| formula | space group | case | functional | remark | result |
|---|---|---|---|---|---|
| Au₆Zr₂Sc(010) slab | C2/m | thickness t = 15.3 Å | r2SCAN+SOC | doubtful: it includes the strain energy of another functional's geometry | surface energy γ 1.04 J m⁻² |
| M-type TaGdO₄(110) slab | - | thickness t = 14.4 Å | DFT (PBEsol) | - | largest atomic spin magnetic moment 6.873 Bohr magnetons |
| AlGeO₃(112̄0) slab | P3̄1m | thickness t = 9.7 Å | DFT (r2SCAN) | - | avg. NN distance rNN 1.761 Å; slab thickness between the outermost nuclei 9.118 Å; minimum nearest-neighbour distance 1.696 Å |
| LaCa₃Sr₂Te₆ | C2/m | V_Te⁰ (next to 3 Ca and 3 Sr), 36-site supercell, all Δμ = 0 relative to the elemental phases | DFT (PBEsol) | - | formation enthalpy 3.99 eV |
| ZnAl3 | C2/m | (010) surface, 8.4 Å film | DFT (r2SCAN) | - | surface energy γ 0.99 J m⁻² |
| Cu₄AuPd₂ | Cmcm | - | EAM (force field) | doubtful: it relaxed to a cell whose proportions differ from the given one's by over 8% | transverse acoustic velocity vT in polycrystalline form 1.750 km/s; Debye temperature ΘD from the average sound velocity 246.6 K |
| Pd₂CoFeP₂ | P4̄m2 | Li_Pd, substitution level 1/8 | AM05 | doubtful: it includes the strain energy of another functional's geometry | ΔE_sub -0.25 eV |
| GaFe₄Ti₅(101) slab | P4/mmm | thickness t = 11.5 Å | DFT (PBEsol) | - | surface energy γ 2.78 J m⁻² |
| 1T-TaS₂ | P3̄m1 | Cr_Ta, dopant: Cr, 25% | PBEsol+DMFT | - | largest local d moment surviving at long times in the paramagnet 2.767 Bohr magnetons; largest instantaneous d-electron local moment 3.078 Bohr magnetons |
| ZnAg₂Ca₃ | P4/mmm | - | DFT (PBEsol) | - | lowest ω_opt(Γ) (< 0 if imaginary) 63.02 cm-1 |
| LN-type SnZnO₃ | - | - | rigid-ion Morse (force field) | - | stiffness matrix element C44 97.86 GPa; Poisson's ratio (Voigt–Reuss–Hill average) 0.270; speed of sound (longitudinal, polycrystalline) 6.665 km/s; transverse acoustic velocity vT in polycrystalline form 3.741 km/s; Debye temperature ΘD from the average sound velocity 556.9 K |
| Cs3RbCd2Pb2 | Pm | - | PET-OMat-S (machine-learned potential) | - | transverse acoustic velocity vT in polycrystalline form 1.002 km/s; Debye temperature ΘD from the average sound velocity 90.58 K |
| PdNi₅Co₈Fe₂ | Cm | - | DFT (r2SCAN) | - | volumetric mass density 9.176 g/cm^3; avg. NN distance rNN 2.452 Å; cell parameter a 8.619 Å; length of lattice vector b 5.020 Å; unit cell dimension c 8.695 Å; lattice angle β of the conventional cell 109.0 deg |
| beta-MoGe₂ | - | Si_Ge, substitution level 1/18 | DFT (r2SCAN) | - | cell parameter a 3.313 Å; unit cell dimension c 8.171 Å; average distance from the dopant site to its 10 nearest neighbors 2.693 Å; change in cell volume per atom -0.620 % |
| AlAgCo₂ | P6̄m2 | Mg_Ag, substitution level 1/9 | PET-OMat-S (machine-learned potential) | - | ΔE_sub -1.02 eV |
| Al₂Pd₃Y | P6₃/mmc | Zn_Pd (4-fold site), substitution level 1/24 | mBEEF | - | DOS within ~0.4 eV of EF 0.405 states/eV per atom |
| Pb₅Ba₃ | Cmcm | Ag_Pb (11-fold site), substitution level 1/20 | optB86b-vdW | - | DOS within ~0.4 eV of EF 0.549 states/eV per atom |
| Al₃Au₇ | P6₃mc | Cd_Al, substitution level 1/12 | r2SCAN+SOC | - | DOS within ~0.4 eV of EF 0.272 states/eV per atom |
| Zr₂Al₄C₅ | C2/m | Li_Al (site 2 of 2), substitution level 1/12 | hybrid DFT (HSE06) | - | DOS within ~0.4 eV of EF 0.202 states/eV per atom |
| Pt2B | P63/mmc | Br substituting for B, 1 in 8 | MS-PBEl | - | DOS within ~0.4 eV of EF 0.465 states/eV per atom |
| IrMo | - | (110) slab, film thickness ~10 Å, {100}-oriented with respect to the parent cubic axes, Co in place of the outermost Ir | DFT (PBEsol) | - | WF 4.30 eV |
| Co3PdN | Pm-3m | neutral H interstitial, 35-atom cell, from the pure elements | DFT (PBEsol) | - | formation enthalpy -0.15 eV |
| SrTe₂ | I4/mcm | V_Sr⁰, 48-atom simulation cell | hybrid DFT (HSE06) | - | calculated largest gap near EF 0.791 eV |
| Ni₅CoRh₄ | C2/m | - | DFT (LDA) | - | DOS within ~0.2 eV of EF 1.755 states/eV per atom; electron spin polarization in an energy window around EF -13.76 %; largest atomic spin magnetic moment 1.553 Bohr magnetons |
| GaBr₂ | - | (001) slab, ca. 10 Å thick, outermost bromine exchanged for chlorine | r2SCAN+rVV10 | - | calculated bandgap 3.52 eV |
| Cu₃Ca₂ | P3̄m1 | - | DFT (LDA) | doubtful: it includes the strain energy of another functional's geometry | formation energy from the elements -0.06 eV atom⁻¹ |
| H₂MnOCl₂ | Pnma | - | HSE12 | - | net magnetization 0.83 Bohr magnetons per atom |
| Sn₄Se₄S | Cm | - | PBEsol+D3(BJ) | - | calculated bandgap 0.00 eV |
| TiHf₃Te₈ | R3̄m | ultrathin sheet, N = 2 layers | HSE06+D3(BJ) | doubtful | DOS within ~0.2 eV of EF 0.130 states/eV per atom |
| Au₄SiO₄ | P4₂/n | - | DFT (r2SCAN) | - | volume per atom 14.8 Å³ per atom |
| W₂S₂SeTe | P3m1 | - | M05-2X | doubtful | calculated largest gap near EF 2.857 eV |
| AlInSb₂ | R3m | Cd_Al, substitution level 1/7 | DFT (PBEsol) | - | calculated largest gap near EF 0.360 eV; calculated HOMO-LUMO energy gap ΔEHL 0.000 eV |